DFT results

| formula | symmetry | case | method | remark | work function [eV] |
|---|---|---|---|---|---|
| PdAgF4 | C2/m | (100) surface, 14.3 Å film | SOGGA | - | 6.33 |
| ordered In0.6Ga0.4Te (100) surface | I4/mmm | 8.6 Å thin film | LDA | - | 4.77 |
| CdZr (001) surface | P4/nmm | 8.9 Å thin film | HSE06 | - | 3.82 |
| W2SeTe3 | - | As substituting for Te (site 1 of 3) in a sheet, 1 in 18 | HSE06 | doubtful | 4.77 |
| AuRh2Zr2 (100) surface | P4/mbm | 7.3 Å thin film | rev-vdW-DF2 | doubtful: the cells may differ in a second way, such as a distortion that only some of them made, so their differences needn't come from the stated change | 4.15 |
| Ir3PtRh3 (10-11) surface | R-3 | 11.2 Å thin film | HSE06 | - | 4.85 |
| AgCaGa4 (110) surface | C2/m | 10.2 Å thin film | LDA | - | 4.33 |
| Au6CrPd2 (001) surface | C2/m | 12.1 Å thin film | HSE06 | not the ground state | 5.07 |
| AlSiTa | - | (0001) surface slab, ~11 Å thick, outermost Al replaced by In | r2SCAN | - | 4.22 |
| Mo10W (100) surface | C2/m | 14.3 Å thin film | r2SCAN+SOC | - | 4.30 |
| RuV7 (100) surface | I4/mmm | 8.4 Å thin film | r2SCAN | - | 4.77 |
| Co2Ru5 (11-20) surface | R-3m | 5.3 Å thin film | r2SCAN | - | 4.49 |
| HfZr4Zn | P4/mmm | (110) surface, 8.9 Å film | optB88-vdW | - | 4.21 |
| In3PSb2 (11-20) surface | P-3m1 | 4.0 Å thin film | PBEsol | - | 4.31 |
| AlLa6Sb2 (10-10) surface | P-62m | 22.0 Å thin film | HSE12 | - | 2.73 |
| Np | P4/nmm | (100) surface, 9.1 Å film | MS-B86bl | - | 3.38 |